Formula	Symmetry	System	Functional	Remark	Result	measured
cubic trinickel phosphide	Pm-3m, no. 221	-	DFT-LDA	-	minimum optical phonon frequency ω_min at the Γ point (imaginary modes negative) 141.7 cm-1	-
hexagonal silicon diphosphate	P6_3/m, no. 176	biaxial ε_∥ = +3%, (0001) plane	DFT-LDA	-	minimum optical phonon frequency ω_min at the Γ point (imaginary modes negative) 76.45 cm-1	-
SrSi2	P-3m1	-	DFT (PBEsol)	-	minimum optical phonon frequency ω_min at the Γ point (imaginary modes negative) 156.1 cm-1	-
tetragonal BeTeO4	I-4, no. 82	-	r2SCAN meta-GGA	-	minimum optical phonon frequency ω_min at the Γ point (imaginary modes negative) 157.5 cm-1	-
orthorhombic ordered Ba0.5Sr0.5TiO3	Pmm2, no. 25	external pressure of 3 GPa	DFT (PBEsol)	-	minimum optical phonon frequency ω_min at the Γ point (imaginary modes negative) -35.27 cm-1; ε_∞ (isotropic average) 6.402; n_avg (long-wavelength limit, mean over directions) 2.530	Ba0.5Sr0.5TiO3 (alloy, Pm-3m): electronic permittivity = 5.48 (298 K, square of refractive index, film deposited at 50% OMR, refractive index squared); Ba0.5Sr0.5TiO3 (alloy, cubic perovskite, Pm-3m): refractive index = 2.19 (at 850 nm, 298 K, average over 800-900 nm, polycrystalline PLD film on quartz, transmittance)
cubic PbZrO3	Pm-3m	at 8 GPa	PET-OMat-S (machine-learned potential)	-	minimum optical phonon frequency ω_min at the Γ point (imaginary modes negative) -133.7 cm-1	-
tetragonal AlAgCo	I4mm, no. 107	-	MACE-MPA-0 (machine-learned potential)	-	minimum optical phonon frequency ω_min at the Γ point (imaginary modes negative) 105.4 cm-1	-
SrCaPt3O8	R3m	-	SevenNet-0 (machine-learned potential)	-	minimum optical phonon frequency ω_min at the Γ point (imaginary modes negative) 70.81 cm-1	-
Ga3PAs2	Imm2	on the lattice of In3PAs2	GFN1-xTB (tight binding)	-	minimum optical phonon frequency ω_min at the Γ point (imaginary modes negative) 70.23 cm-1	-
tetragonal CuZrSi2	P4/nmm, no. 129	biaxial ε_∥ = -3%, (001) plane	r2SCAN meta-GGA	-	minimum optical phonon frequency ω_min at the Γ point (imaginary modes negative) 142.0 cm-1	-
anti-CdCl2-type dicesium oxide	-	biaxial ε_∥ = -1.5%, (0001) plane	PET-MAD-S 1.6 (machine-learned potential)	doubtful: it relaxed to a cell whose proportions differ from the given one's by over 8%	minimum optical phonon frequency ω_min at the Γ point (imaginary modes negative) 52.23 cm-1	-
tetragonal zirconium(IV) oxide	-	-	SevenNet-l3i5 (machine-learned potential)	-	minimum optical phonon frequency ω_min at the Γ point (imaginary modes negative) 61.71 cm-1	-
hexagonal Ru3LiSi2	P6/mmm, no. 191	-	PET-OMat-S (machine-learned potential)	-	minimum optical phonon frequency ω_min at the Γ point (imaginary modes negative) -113.1 cm-1	-
hexagonal VHfN2	P-6m2, no. 187	-	SevenNet-0 (machine-learned potential)	-	minimum optical phonon frequency ω_min at the Γ point (imaginary modes negative) 104.6 cm-1	-
tetragonal W3Nb	P4/mmm, no. 123	-	SevenNet-0 (machine-learned potential)	-	minimum optical phonon frequency ω_min at the Γ point (imaginary modes negative) 68.17 cm-1	-
B2 ZnAu	Pm-3m, no. 221	(001) plane strained biaxially by -3.6%, remaining dimensions unchanged	DFT (PBEsol)	-	minimum optical phonon frequency ω_min at the Γ point (imaginary modes negative) 175.6 cm-1	-
rhombohedral PbHgSTe	R3m, no. 160	-	r2SCAN meta-GGA	doubtful: this method may have relaxed the cell to another structure than the given one	minimum optical phonon frequency ω_min at the Γ point (imaginary modes negative) 30.09 cm-1	-
trigonal SnHfS4	P-3m1, no. 164	(0001) plane strained biaxially by +1.6%, remaining dimensions unchanged	PBE+D3(BJ)	-	minimum optical phonon frequency ω_min at the Γ point (imaginary modes negative) 23.37 cm-1	-
trigonal Mg2AsCl	P3m1, no. 156	biaxial ε_∥ = -1.2%, (0001) plane	DFT (PBEsol)	-	minimum optical phonon frequency ω_min at the Γ point (imaginary modes negative) 75.08 cm-1	-
zinc monoxide	-	-	WC	-	minimum optical phonon frequency ω_min at the Γ point (imaginary modes negative) 54.18 cm-1	-
rhombohedral AuAgCl2	R-3m, no. 166	-	DFT (PBEsol)	-	minimum optical phonon frequency ω_min at the Γ point (imaginary modes negative) -113.9 cm-1	-
K4CdP2	R-3m	-	DFT-LDA	-	minimum optical phonon frequency ω_min at the Γ point (imaginary modes negative) 52.17 cm-1	-
rhombohedral AlGaO3	R3m, no. 160	-	DFT (PBE)	-	minimum optical phonon frequency ω_min at the Γ point (imaginary modes negative) 170.2 cm-1	-
2H-Si0.5Ge0.5	-	(10-10) plane strained biaxially by +2.4%, remaining dimensions unchanged	DFT (PBEsol)	-	minimum optical phonon frequency ω_min at the Γ point (imaginary modes negative) 72.14 cm-1	-